DFT results

Crystal & System & Functional & Remark & Result \\
\hline
amorphous In-Ga-Zn oxide (In:Ga:Zn = 3:1:1) & In atom (with a share of the trapped electrons; neighbours O at 2.10, 2.13, 2.14 and 2.22 Å; nearest metal In at 3.05 Å; 1.91 Å from the defect) at an O vacancy (charge 0; the missing O was bonded to 3 In; nearest metals In at 1.9 Å, In at 1.9 Å, In at 2.0 Å, Ga at 3.5 Å and In at 3.8 Å) & r2SCAN & not checked against measurements; a learned potential made the glass; with the core hole its sign may differ & initial-state ΔBE(In 1s) vs. the In mean in the defect-free film 0.71 eV; initial-state ΔBE(In 1s) vs. the same atom without the defect 0.53 eV \\
CHF$_3$ adsorbed on the clean α-Al$_2$O$_3$(0001) surface & 0.73 intact molecules per nm² & r2SCAN+rVV10 & - & surface distortion energy 0.18 eV; ΔE$_{def}$ of the adsorbate 0.21 eV; interaction term of the adsorption energy, with adsorbate and surface in their deformed geometries -1.23 eV; nonlocal correlation contribution to the adsorption energy (dispersion) -0.19 eV; change in vibrational zero-point energy (ZPE) due to adsorption 0.02 eV; top harmonic vibrational wavenumber of the adsorbate 3094 1/cm \\
gas-phase dissociation W(SiMe3)F5 → W(SiMe3)F4 + F & - & ωB97M-V//ωB97X-D3(BJ) & not checked against measurements & BDE(0 K) 4.23 eV \\
P21/c monoclinic ZrO$_2$ with cation-site V (12.5%) and anion-site N (6.25%) & 0 GPa, Zr$_{28}$V$_4$O$_{60}$N$_4$ quasirandom supercell, single configuration & r2SCAN+rVV10 & - & orientationally averaged static dielectric constant, clamped cell 21.3; smallest principal component of the clamped static dielectric tensor 17.3; middle principal static relative permittivity at fixed strain 22.7; maximum principal value of the clamped static dielectric tensor (constant strain) 23.9 \\
the reaction MoBr2* + H* → MoBr* + HBr* on Mo(321) & - & RPBE//rev-vdW-DF2 & the path may rise further; only an estimate, as no saddle converged & transition-state energy relative to the separately adsorbed reactants 3.11 eV \\
zinc- and titanium-codoped wurtzite AlN, with 12.5% and 12.5% of cation sites occupied, respectively & 0 GPa, Al$_{36}$Zn$_6$Ti$_6$N$_{48}$ quasirandom supercell, single configuration & LDA & the same calculation in r2SCAN+rVV10 missed its lab check & basal-plane high-frequency permittivity ε$_∞$,11, 3 ∥ c 5.38; ε$_{zz}$^∞ (z ∥ c) 5.85 \\
polar o-ZrO$_2$ with 6.25% of the cations replaced by Gd and 1.56% of the O sites left vacant as compensation & -2% biaxially strained (001) film, disorder represented by a single Zr$_{30}$Gd$_2$O$_{63}$ SQS, concerted polarization flip, polar and spacer layers exchanging roles & PBEsol & the same calculation in r2SCAN+rVV10 missed its lab check; real films switch at far lower fields & intrinsic E$_c$ from the steepest slope of the path (forward) 7.4 MV/cm; intrinsic coercive field for backward switching, from the steepest slope of the energy path 5.0 MV/cm \\
Ga$_2$O$_3$ in the amorphous phase & Ga atom (neighbours O at 1.84, 1.92, 1.97 and 2.02 Å; H at 1.71 Å; nearest metal Ga at 2.87 Å; 1.7 Å from the defect) at an O vacancy holding one H (charge +1; as H on metal; the missing O was bonded to 3 Ga; nearest metals Ga at 1.7 Å, Ga at 1.9 Å, Ga at 2.5 Å, Ga at 3.1 Å and Ga at 3.5 Å) & r2SCAN ΔSCF & not checked against measurements; a learned potential made the glass; without the cell's charged background, about 0.2 eV higher per unit of positive charge & Ga 2p core-level binding energy shift relative to the Ga average in the defect-free film 0.53 eV \\